r²SCAN run on cubic WNi3 (Pm-3n) finished: density of states within about 0.2 eV of the Fermi level = 0.250 states/eV per atom, shear modulus (Hill average) = 60.50 GPa, Young's modulus (Hill average) = 168.7 GPa, elastic constant C11 = 490.3 GPa, elastic constant C12 = 154.5 GPa, elastic constant C44 = 25.48 GPa
LDA run on cubic LiScAuAl (F-43m) (remark: doubtful) finished: static dielectric constant = 24.0